Zn2Ga2O5 in R3m, #160 by HSE06 with spin-orbit coupling -> n-side electron DOS mass 0.27 m₀, calculated minimum direct gap minus fundamental gap 0.00 eV